Calculated properties

We ran r2SCAN on OsHfSi [P-62m, no. 189] and found that its interband ε2 (3 eV) is 20 and its interband ε2 (5 eV) is 9.9.

When Hg3ZnSe4 [I-42m] is calculated with r2SCAN+rVV10, the interband ε2 (0.5 eV) is 3.3, the interband ε2 (0.75 eV) is 3.1, the interband ε2 (1 eV) is 3.0, the interband ε2 (1.25 eV) is 3.1, the interband ε2 (1.5 eV) is 3.2 and the interband ε2 (2 eV) is 4.0.

When NbPd6Sb [P4/mmm] is calculated with r2SCAN, the interband ε2 (0.5 eV) is 36, the interband ε2 (0.75 eV) is 43, the interband ε2 (1 eV) is 54, the interband ε2 (1.25 eV) is 46, the interband ε2 (1.5 eV) is 34 and the interband ε2 (2 eV) is 30.

When TaNiSe3 [P21/m] is calculated with r2SCAN+rVV10, the interband ε2 (0.5 eV) is 34, the interband ε2 (0.75 eV) is 24, the interband ε2 (1 eV) is 12, the interband ε2 (1.25 eV) is 10, the interband ε2 (1.5 eV) is 9.2 and the interband ε2 (2 eV) is 13.

When Rh3La [P6_3/mmc, no. 194] is calculated with r2SCAN, the interband ε2 (0.5 eV) is 87, the interband ε2 (0.75 eV) is 55, the interband ε2 (1 eV) is 47, the interband ε2 (1.25 eV) is 44, the interband ε2 (1.5 eV) is 43 and the interband ε2 (2 eV) is 28.

When CuPd2La [R-3m, no. 166] is calculated with r2SCAN, the interband ε2 (0.5 eV) is 38, the interband ε2 (0.75 eV) is 35, the interband ε2 (1 eV) is 28, the interband ε2 (1.25 eV) is 21, the interband ε2 (1.5 eV) is 18 and the interband ε2 (2 eV) is 17.

When Chevrel-phase Mo6PrS8 is calculated with r2SCAN, the interband ε2 (0.5 eV) is 6.4, the interband ε2 (0.75 eV) is 3.0, the interband ε2 (1 eV) is 2.4, the interband ε2 (1.25 eV) is 1.5, the interband ε2 (1.5 eV) is 5.2 and the interband ε2 (2 eV) is 12.

We ran r2SCAN on ZnPt2Pd5 [Pbam, no. 55] and found that its interband ε2 (3 eV) is 11 and its interband ε2 (5 eV) is 4.8.

When MgYO [Cmce, no. 64] is calculated with r2SCAN, the interband ε2 (0.5 eV) is 54, the interband ε2 (0.75 eV) is 73, the interband ε2 (1 eV) is 44, the interband ε2 (1.25 eV) is 15, the interband ε2 (1.5 eV) is 7.6 and the interband ε2 (2 eV) is 5.0.

When Al4Ag3 [R3m, no. 160] is calculated with r2SCAN, the interband ε2 (3 eV) is 10 and the interband ε2 (5 eV) is 3.1.

When Pt3Si [P2_1/m, no. 11] is calculated with r2SCAN, the interband ε2 (0.5 eV) is 64, the interband ε2 (0.75 eV) is 51, the interband ε2 (1 eV) is 35, the interband ε2 (1.25 eV) is 28, the interband ε2 (1.5 eV) is 26 and the interband ε2 (2 eV) is 20.

When CuNi3Y2P4 [P-4m2, no. 115] is calculated with r2SCAN, the interband ε2 (3 eV) is 13 and the interband ε2 (5 eV) is 8.9.

When NdSb2 (neodymium diantimonide) [Cmce, no. 64] is calculated with r2SCAN+rVV10, the interband ε2 (3 eV) is 14 and the interband ε2 (5 eV) is 9.7.

When RhFeSr2O6 [R-3, no. 148] is calculated with r2SCAN+U, the interband ε2 (3 eV) is 2.6 and the interband ε2 (5 eV) is 2.1.

When Ni16Mg6Si7 [Fm-3m, no. 225] is calculated with r2SCAN, the interband ε2 (3 eV) is 8.4 and the interband ε2 (5 eV) is 7.2.

We ran r2SCAN on Ga4La3Ca [P4/mmm, no. 123] and found that its interband ε2 (0.5 eV) is 22, its interband ε2 (0.75 eV) is 23, its interband ε2 (1 eV) is 30, its interband ε2 (1.25 eV) is 40, its interband ε2 (1.5 eV) is 35 and its interband ε2 (2 eV) is 30.

When VTaC [P3m1, no. 156] is calculated with r2SCAN, the interband ε2 (3 eV) is 19 and the interband ε2 (5 eV) is 11.

We ran r2SCAN on ZrBiSr2O6 [P2_1/c, no. 14] and found that its interband ε2 (0.5 eV) is 0.04, its interband ε2 (0.75 eV) is 0.00, its interband ε2 (1 eV) is 0.00, its interband ε2 (1.25 eV) is 0.00, its interband ε2 (1.5 eV) is 0.00 and its interband ε2 (2 eV) is 0.14.

When SnPdAu2 [P4/mmm, no. 123] is calculated with r2SCAN, the interband ε2 (0.5 eV) is 49, the interband ε2 (0.75 eV) is 32, the interband ε2 (1 eV) is 22, the interband ε2 (1.25 eV) is 18, the interband ε2 (1.5 eV) is 15 and the interband ε2 (2 eV) is 11.

We ran r2SCAN on ZnCuRhTi [F-43m, no. 216] and found that its interband ε2 (3 eV) is 23 and its interband ε2 (5 eV) is 7.7.

When C15 V2Ta is calculated with r2SCAN, the interband ε2 (0.5 eV) is 45, the interband ε2 (0.75 eV) is 47, the interband ε2 (1 eV) is 36, the interband ε2 (1.25 eV) is 32, the interband ε2 (1.5 eV) is 36 and the interband ε2 (2 eV) is 42.

We ran r2SCAN on In2Pt9La [R-3m, no. 166] and found that its interband ε2 (3 eV) is 16 and its interband ε2 (5 eV) is 7.4.

We ran r2SCAN on CoY2Ge [Amm2, no. 38] and found that its interband ε2 (3 eV) is 9.3 and its interband ε2 (5 eV) is 7.9.

We ran r2SCAN on Ir3Rh2La2B4 [Fmmm, no. 69] and found that its interband ε2 (3 eV) is 14 and its interband ε2 (5 eV) is 10.

When Ga4Pd2Ca3 [C2/m, no. 12] is calculated with r2SCAN, the interband ε2 (0.5 eV) is 71, the interband ε2 (0.75 eV) is 50, the interband ε2 (1 eV) is 43, the interband ε2 (1.25 eV) is 29, the interband ε2 (1.5 eV) is 23 and the interband ε2 (2 eV) is 15.

We ran r2SCAN on In3CuPd2Mg3 [P-62m, no. 189] and found that its interband ε2 (0.5 eV) is 99, its interband ε2 (0.75 eV) is 62, its interband ε2 (1 eV) is 48, its interband ε2 (1.25 eV) is 37, its interband ε2 (1.5 eV) is 23 and its interband ε2 (2 eV) is 11.

When Ta2MoRh [Fm-3m] is calculated with r2SCAN, the interband ε2 (3 eV) is 25 and the interband ε2 (5 eV) is 14.

We ran r2SCAN on Ca2Mg15In2 [R-3m] and found that its interband ε2 (3 eV) is 4.9 and its interband ε2 (5 eV) is 1.3.

We ran r2SCAN on In5CuSc [P4/mmm, no. 123] and found that its interband ε2 (0.5 eV) is 74, its interband ε2 (0.75 eV) is 68, its interband ε2 (1 eV) is 38, its interband ε2 (1.25 eV) is 38, its interband ε2 (1.5 eV) is 34 and its interband ε2 (2 eV) is 28.

When Pt7MgSb2P2 [I4/mmm, no. 139] is calculated with r2SCAN, the interband ε2 (3 eV) is 13 and the interband ε2 (5 eV) is 5.9.

We ran r2SCAN on Hf2In [I4/mmm] and found that its interband ε2 (0.5 eV) is 16, its interband ε2 (0.75 eV) is 17, its interband ε2 (1 eV) is 18, its interband ε2 (1.25 eV) is 22, its interband ε2 (1.5 eV) is 22 and its interband ε2 (2 eV) is 25.

When SnAg2Ba [R-3m, no. 166] is calculated with r2SCAN, the interband ε2 (3 eV) is 6.9 and the interband ε2 (5 eV) is 4.2.